{"compound": "FeCo₂PtNi₄", "space_group": "Pmmm, #47", "method": "optB86b-vdW", "DOS within ~0.2 eV of EF [states/eV per atom]": 1.110, "DOS spin polarization near EF [%]": -66.19, "largest local spin magnetic moment μ_spin [Bohr magnetons]": 2.685}
{"compound": "Ir₃Sn₄", "space_group": "R3̄m, #166", "method": "DFT-r2SCAN", "DOS within ~0.2 eV of EF [states/eV per atom]": 0.389}
{"compound": "Pt₂ZnGe₂", "space_group": "P3̄m1, #164", "method": "DFT-PBEsol", "DOS within ~0.2 eV of EF [states/eV per atom]": 0.435, "elastic stiffness c11 [GPa]": 152.7, "elastic stiffness c12 [GPa]": 147.2, "elastic stiffness c13 [GPa]": 122.4, "elastic stiffness c33 [GPa]": 195.4, "elastic stiffness c44 [GPa]": 32.43}
{"compound": "HfPd₂In", "space_group": "P4/mmm, #123", "system": "ε_biax = +0.8% in the (001) plane", "method": "DFT-PBEsol", "DOS within ~0.2 eV of EF [states/eV per atom]": 0.524, "avg. Fermi velocity vF [10⁵ m/s]": 3.921, "E(ε) − E(0) [meV atom⁻¹]": 1.387, "mean in-plane stress σ∥ (positive = tensile) [GPa]": 1.507}
{"compound": "Mn₂Mo₃Pt₂Ni₃", "space_group": "P4/mmm, #123", "method": "AM05", "DOS within ~0.2 eV of EF [states/eV per atom]": 0.881, "DOS spin polarization near EF [%]": -9.44, "largest local spin magnetic moment μ_spin [Bohr magnetons]": 3.241}
{"compound": "Ta₃Ru₃Pd₂", "space_group": "Pmmm, #47", "system": "ε_biax = -1.5% in the (100) plane", "method": "DFT-PBEsol", "DOS within ~0.2 eV of EF [states/eV per atom]": 0.719, "E(ε) − E(0) [meV atom⁻¹]": 8.771, "mean in-plane stress σ∥ (positive = tensile) [GPa]": -6.189}
{"compound": "Ti₃MoN₄", "space_group": "R3̄m, #166", "system": "ε_biax = +3% in the (0001) plane", "method": "r2SCAN-L", "DOS within ~0.2 eV of EF [states/eV per atom]": 0.528}
{"compound": "NbRu5Al4", "space_group": "P4/mmm", "method": "DFT-r2SCAN", "DOS within ~0.2 eV of EF [states/eV per atom]": 0.571, "Hill shear modulus [GPa]": 117.3, "Young's modulus (Voigt–Reuss–Hill average) [GPa]": 299.6, "elastic stiffness c11 [GPa]": 372.9, "elastic stiffness c12 [GPa]": 147.3, "elastic stiffness c13 [GPa]": 147.9}
{"compound": "Zr₈OsRu", "space_group": "P1̄, #2", "system": "uniaxial strain ∥ [001]: +0.8%", "method": "HISS", "DOS within ~0.2 eV of EF [states/eV per atom]": 0.869}
{"compound": "Ga₄AlN₂As₃", "space_group": "R3m, #160", "method": "DFT (LDA)", "DOS within ~0.2 eV of EF [states/eV per atom]": 0.066}
{"compound": "LaReIn₅", "space_group": "P4/mmm, #123", "method": "TM", "DOS within ~0.2 eV of EF [states/eV per atom]": 0.515}
{"compound": "Co3Pd4Ni", "space_group": "Pmm2", "system": "+1% uniaxial strain along [010]", "method": "DFT (LDA)", "DOS within ~0.2 eV of EF [states/eV per atom]": 1.268, "DOS spin polarization near EF [%]": -77.25, "largest local spin magnetic moment μ_spin [Bohr magnetons]": 1.864}
{"compound": "Ti₂Ni₄ZnAl", "space_group": "P3̄m1, #164", "system": "lattice fixed to that of Hf₂Ni₄ZnAl", "method": "DFT (LDA)", "DOS within ~0.2 eV of EF [states/eV per atom]": 0.824}
{"compound": "Co₂Mn₃", "space_group": "C2/m, #12", "method": "DFT-PBEsol", "remark": "not the ground state; doubtful", "DOS within ~0.2 eV of EF [states/eV per atom]": 1.326, "DOS spin polarization near EF [%]": 2.68, "largest local spin magnetic moment μ_spin [Bohr magnetons]": 1.130}
{"compound": "CoPtNi₂Ag₄", "space_group": "I4mm, #107", "method": "DFT (LDA)", "DOS within ~0.2 eV of EF [states/eV per atom]": 1.351, "DOS spin polarization near EF [%]": -66.50, "largest local spin magnetic moment μ_spin [Bohr magnetons]": 1.733}
{"compound": "PdTe", "space_group": "P6₃mc, #186", "method": "WC", "DOS within ~0.2 eV of EF [states/eV per atom]": 0.854, "avg. Fermi velocity vF [10⁵ m/s]": 5.324}
{"compound": "Sc₄SnSe₃", "space_group": "Cmmm, #65", "system": "lattice fixed to that of Sc₄GeSe₃", "method": "DFT (LDA)", "DOS within ~0.2 eV of EF [states/eV per atom]": 0.452}
{"compound": "SrTaO3", "space_group": "I4/mcm", "method": "DFT-PBEsol", "DOS within ~0.2 eV of EF [states/eV per atom]": 0.235}
{"compound": "Bi₃S₄", "space_group": "R3̄m, #166", "system": "ε_biax = -0.8% in the (0001) plane", "method": "HISS", "DOS within ~0.2 eV of EF [states/eV per atom]": 0.292}
{"compound": "Sc2Ni2Zn", "space_group": "Immm", "system": "at 2 GPa", "method": "DFT-r2SCAN", "DOS within ~0.2 eV of EF [states/eV per atom]": 0.590}
{"compound": "AlVSe₄", "space_group": "P2/m, #10", "method": "v2-sregTM", "DOS within ~0.2 eV of EF [states/eV per atom]": 0.430, "DOS spin polarization near EF [%]": 40.75, "largest local spin magnetic moment μ_spin [Bohr magnetons]": 0.701}
{"compound": "6R-TaSe2", "space_group": "R3m", "system": "+1% uniaxial strain along [11-20]", "method": "vdW-DF3-opt2", "DOS within ~0.2 eV of EF [states/eV per atom]": 0.641}
{"compound": "TaPt", "space_group": "Pmma, #51", "method": "optB88-vdW", "DOS within ~0.2 eV of EF [states/eV per atom]": 0.832, "avg. Fermi velocity vF [10⁵ m/s]": 3.860, "Hill shear modulus [GPa]": 107.6, "Young's modulus (Voigt–Reuss–Hill average) [GPa]": 282.0, "Poisson's ratio from the Hill-averaged bulk and shear moduli": 0.311, "speed of sound (longitudinal, polycrystalline) [km/s]": 4.547}
{"compound": "ScNbMnFe", "space_group": "P42/mmc", "system": "+3% biaxial strain in the (001) plane", "method": "AM05", "DOS within ~0.2 eV of EF [states/eV per atom]": 0.955, "DOS spin polarization near EF [%]": -50.72, "largest local spin magnetic moment μ_spin [Bohr magnetons]": 0.545, "E(ε) − E(0) [meV atom⁻¹]": 25.55, "mean in-plane stress σ∥ (positive = tensile) [GPa]": 9.431}
{"compound": "ZrSeTe", "space_group": "P3m1, #156", "system": "ε_biax = -1.2% in the (0001) plane", "method": "r2SCAN+rVV10", "DOS within ~0.2 eV of EF [states/eV per atom]": 0.208, "E(ε) − E(0) [meV atom⁻¹]": 2.370, "mean in-plane stress σ∥ (positive = tensile) [GPa]": -1.210}
{"compound": "Ru₉Ni", "space_group": "P6̄m2, #187", "method": "LAK", "DOS within ~0.2 eV of EF [states/eV per atom]": 0.859}
{"compound": "Nb₂N", "space_group": "P4₂/mnm, #136", "method": "MVS", "DOS within ~0.2 eV of EF [states/eV per atom]": 0.714}
{"compound": "Al₄NPSb₂", "space_group": "R3m, #160", "system": "lattice fixed to that of Ga₄NPSb₂", "method": "revTPSS", "DOS within ~0.2 eV of EF [states/eV per atom]": 0.120}
{"compound": "Al₄N₂PAs", "space_group": "R3m, #160", "method": "DFT-HSE06", "DOS within ~0.2 eV of EF [states/eV per atom]": 0.055}
{"compound": "BaSrTaNbO6", "space_group": "F-43m", "method": "SCAN+rVV10", "DOS within ~0.2 eV of EF [states/eV per atom]": 0.257}
{"compound": "SrIr₂Si₂", "space_group": "I4/mmm, #139", "system": "uniaxial strain ∥ [100]: +3%", "method": "TASK", "DOS within ~0.2 eV of EF [states/eV per atom]": 0.223}
{"compound": "Cu₂SiSe₄", "space_group": "I4̄2m, #121", "system": "+2.4% equibiaxial strain in (110), other strain components zero", "method": "DFT-PBEsol", "DOS within ~0.2 eV of EF [states/eV per atom]": 0.775, "E(ε) − E(0) [meV atom⁻¹]": 7.470, "mean in-plane stress σ∥ (positive = tensile) [GPa]": 2.275}